[r²SCAN] Ga2O3 with an amorphous structure, O atom (bonded to 3 Ga; 3.83 Å from the defect) at an O vacancy (charge +2; the missing O was bonded to 4 Ga; nearest metals Ga at 2.1 Å, Ga at 2.2 Å, Ga at 2.3 Å, Ga at 2.4 Å and Ga at 3.3 Å) (remark: not checked against measurements; a learned potential made the glass; without the cell's charged background, about 0.2 eV higher per unit of positive charge; with the core hole its sign may differ): initial-state O 1s binding-energy shift (relative to its element's mean in the defect-free film) = -0.27 eV, initial-state O 1s binding-energy shift (relative to the same atom without the defect) = 0.10 eV
[r2SCAN+rVV10] non-polar orthorhombic (Pbcn) Hf0.75Zr0.25O2, stress-free, one quasi-random Hf24Zr8O64 cell: volume per cation site = 36.58 Å³
[rev-vdW-DF2] CN adlayer on the Si-terminated CoSi2 (111) facet, 1.12 nm² cell (remark: not checked against measurements): mean formation energy per adsorbate (0.9 per nm², against CH4(g), NH3(g) and H2(g)) = 2.51 eV, mean formation energy per adsorbate (3.6 per nm², against CH4(g), NH3(g) and H2(g)) = 2.51 eV, mean formation energy per adsorbate (5.4 per nm², against CH4(g), NH3(g) and H2(g)) = 2.51 eV, mean formation energy per adsorbate (8.1 per nm², against CH4(g), NH3(g) and H2(g)) = 2.55 eV, mean formation energy per adsorbate (9.0 per nm², against CH4(g), NH3(g) and H2(g)) = 2.68 eV
[r2SCAN+rVV10//rev-vdW-DF2] Ni3B in Pnma (remark: not checked against measurements): harmonic enthalpy of formation at 298 K = -0.250 eV/atom
[DD-PBE0 on HSE06 geometries] beta-Si3N4 in P63/m, titanium at an interstitial site, charge 0, spin 1, about Ci symmetry, nucleus: Si with 4 N at 1.73 to 1.74 Å, 3.47 Å from the atom with the most spin, mean of 2 alike, the lower in isotropic coupling's size of 2 such (remark: this charge is never the stable one): net spin on the atom (in its Voronoi cell) = 0.001 electrons
[r2SCAN+rVV10] C on Cl's site in free-standing monolayer ZrNCl (β) (remark: a further charge may be stable): most stable charge with Fermi level in mid gap = 1 e
[rev-vdW-DF2//r2SCAN+rVV10] hydroxylated monoclinic HfO2(-111), with 2.3 terminal OH and 2.3 bridging OH per nm², after replacing 0.8 OH per nm² by Cl, reaction OH(surface) + 1/2 Cl2(g) → Cl(surface) + 1/2 O2(g) + 1/2 H2(g), 1.31 nm² cell (remark: not checked against measurements): mean reaction energy (from zero up to this coverage) = 1.12 eV
[r2SCAN+rVV10] Cr (single atom) / free-standing pristine 1L 1H-MoTe2, at the transition state for passing through (remark: the top is a crossing of two electronic states): distance from the sheet's mid-plane = 1.63 Å, Bader charge of Cr = 0.58 e, Hirshfeld moment of Cr = 3.57 μB, net spin moment = 4 μB, shortest Cr-Te distance = 2.45 Å, shortest Cr-Mo distance = 2.69 Å
[CCSD(T)//PBE0-D3(BJ)] the gas-phase reaction MoOF3 + NH3 → MoOF2(NH2) + HF (remark: not checked against measurements): reaction enthalpy at 298 K = 16.7 kJ/mol
[r2SCAN with semicore states] In-Ga-O in the amorphous phase (In:Ga at. ratio 1:2), O atom (bonded to 3 Ga at 1.81 to 1.93 Å), defect-free, quenched sample 2 (remark: such values missed their lab check; a learned potential made the glass): quadrupole coupling C_Q of ¹⁷O = 5.21 MHz
[r2SCAN+rVV10] SiOCH, modeled as methylated amorphous SiO2 with 2.8 Si-CH3 and 1.4 OH per nm², PCl3 adsorbed, 1.45 nm² cell (remark: one patch of a glass that a learned potential made; the slab may have a lower form): change in the cell's dipole moment on adsorption (positive if its positive end points outward) = -0.10 e Å, zero-point correction to the adsorption energy = 0.02 eV, harmonic entropy of adsorption (250 °C, 1 bar) = -154 J/(mol K)
[r²SCAN] Ru in P63/mmc, Be solute atom at an Ru lattice site near the I2 SF on (0001) (remark: not checked against measurements): segregation energy (on the site nearest the fault plane, negative if bound) = -0.215 eV